{"compound": "Bi3Se2S2", "space_group": "C2/m", "method": "r2SCAN+rVV10", "shear modulus [GPa]": 8, "elastic modulus [GPa]": 22}
{"compound": "Ga2SnTe", "space_group": "I-42d", "method": "r2SCAN meta-GGA", "computed smallest direct band-gap energy Eg,dir [eV]": 0.25, "computed E_gap with SO coupling [eV]": 0.10}